monoclinic hafnia, fluorine substituting for oxygen complexed with zirconium substituting for hafnium, charge 0, spin 1/2, on the O site with 3 Hf at a mean 2.08 Å, about C1 symmetry, nucleus: Hf with 7 O at 2.05 to 2.25 Å, 3.36 Å from the atom with the most spin / DD-PBE0 on HSE06 geometries / spin density integrated over the atom's Voronoi cell 0.022 electrons
4H-silicon carbide, beryllium substituting for silicon complexed with fluorine substituting for carbon, 4H polytype, charge 0, spin 1/2, on the hexagonal site of Si and the quasi-cubic site of C, about C1 symmetry, nucleus: Si with 3 C at 1.85 to 1.86 Å, with the most spin / PBEsol on HSE06 geometries (remark: this charge is never the stable one) / spin density integrated over the atom's Voronoi cell 0.362 electrons